Simulation summary

DFT (PBEsol) gives a neutral S vacancy (next to 1 Hf and 2 V) in a sheet of HfVS2Se2 (cell size N_atoms = 36) (remark: doubtful) a work function of 5.37 eV.
r²SCAN+rVV10+SOC gives a 2D slab of HfTaS2Se2 in C2/m (4-layer slab) a work function of 5.09 eV.
DFT (PBEsol) predicts that the (0001) surface of Rh7Pt2 in P-31m (6.6 Å film) has a work function of 5.29 eV.
DFT (r2SCAN) gives a (010)-oriented HfTiNiSi3 surface in Amm2 (slab thickness = 5.6 Å) a work function of 4.46 eV.
hybrid DFT (HSE06) predicts that a (10-10)-oriented Ti3Co2Au3 surface in P-62m (slab thickness = 11.8 Å) has a work function of 4.00 eV.
DFT (PBEsol) predicts that the (10-10) surface of SrIrZn2 in P63/mmc (11.2 Å film) has a work function of 3.32 eV.
DFT (PBEsol) gives the (100) surface of VO2 in I4/m (15.0 Å film) a work function of 5.58 eV. In experiments on VO2 (P21/c), the work function is 4.81 eV.
optB88-vdW predicts that a (11-20)-oriented theta-TaN surface (slab thickness = 4.4 Å) has a work function of 4.48 eV. As measured, TaN (phase not stated) has a work function of 4.3 eV (film, approximate, gate metal).
DFT (r2SCAN) gives a (11-20)-oriented HfZrN2 surface in P63/mmc (slab thickness = 4.8 Å) a work function of 3.31 eV.
hybrid DFT (HSE06) predicts that a (11-20)-oriented NiAgCu4Al2 surface in R3m (slab thickness = 10.3 Å) has a work function of 4.67 eV.
DFT (PBEsol) gives a (11-20)-oriented YNi4Ga2Al surface in R-3m (slab thickness = 10.0 Å) a work function of 4.40 eV.
DFT (PBEsol) gives a (100)-oriented LaAuInGa2 surface in Imm2 (slab thickness = 8.7 Å) a work function of 4.04 eV.
hybrid DFT (HSE06) gives the (100) surface of Zr2WSi2 in P4/mbm (10.0 Å film) a work function of 3.93 eV.
hybrid DFT (HSE06) gives a (100)-oriented film of Co2Pd2Ni5 (film thickness ~10 Å, plane indexed on the ordered lattice, Fe replacing the outermost Co atoms) a work function of 3.78 eV.
DFT (PBEsol) predicts that the (110) surface of Ti2W in I4/mmm (13.5 Å film) has a work function of 4.64 eV.
DFT (r2SCAN) gives a (10-10)-oriented SrAu6Si surface in R-3m (slab thickness = 7.7 Å) a work function of 4.22 eV.
DFT (r2SCAN) gives a (11-20)-oriented BaCaAs2 surface in P-6m2 (slab thickness = 7.1 Å) (remark: doubtful) a work function of 2.63 eV.
DFT (PBEsol) predicts that a (110)-oriented LiScPdGe surface in F-43m (slab thickness = 8.8 Å) has a work function of 2.90 eV.
DFT (r2SCAN) predicts that a (110)-oriented film of VRu (thickness: approx. 8 Å) has a work function of 4.71 eV.
r²SCAN+D4 predicts that a (11-20)-oriented In5P3As2 surface in R-3m (slab thickness = 5.8 Å) has a work function of 4.62 eV.
DFT (PBEsol) gives the (11-20) surface of ZrTa3Al2C2 in P3m1 (6.2 Å film) a work function of 3.60 eV.
DFT (r2SCAN) gives a (100)-oriented Ba2TaAs3 surface in Cmcm (slab thickness = 6.4 Å) a work function of 2.17 eV.
DFT (LDA) gives a vanadium-for-Zr substitution in a sheet of ZrS2 (25% V-doped) (remark: doubtful) a work function of 6.19 eV.
DFT (LDA) predicts that a (11-20)-oriented ZrAuIn surface in P63mc (slab thickness = 4.6 Å) has a work function of 4.58 eV.
DFT (LDA) gives a (001)-oriented film of Nb2Ru (about 10 Å thick, with aluminum in place of the outermost niobium) a work function of 3.37 eV.
DFT (r2SCAN) predicts that a (11-20)-oriented Nb4AlC2P surface in P-6m2 (slab thickness = 4.8 Å) has a work function of 3.90 eV.
DFT (PBEsol) gives a (110)-oriented RuPt8 surface in I4/mmm (slab thickness = 17.6 Å) a work function of 5.73 eV.
DFT (PBEsol) predicts that the (10-11) surface of V4Cr in R-3m (10.3 Å film) has a work function of 3.76 eV.
hybrid DFT (HSE06) predicts that a Cr-for-vanadium substitution in a sheet of HfZrVS6 (1 of 4 replaced) (remark: doubtful: this k-mesh is coarse for a metal) has a work function of 6.96 eV.
BEEF-vdW gives a (10-11)-oriented Pt2CuIn4 surface in R-3m (slab thickness = 11.0 Å) a work function of 4.17 eV.
hybrid DFT (HSE06) predicts that a (10-10)-oriented film of Pt (about 10 Å thick, with silver in place of the outermost platinum) has a work function of 4.68 eV.
DFT (r2SCAN) predicts that a (10-10)-oriented Nb3W2Mo4 surface in P-3m1 (slab thickness = 11.7 Å) has a work function of 3.92 eV.